{"compound": "Si2H6 adsorbed on α-cristobalite SiO2(101) with 2.4 OSiMe3 and 2.4 OH per nm²", "system": "coverage 0.61 per nm², intact", "method": "rev-vdW-DF2//r2SCAN+rVV10", "remark": "not checked against measurements; one of several forms of this termination", "adsorbate binding energy Eb (more negative = stronger binding) [eV]": -0.34}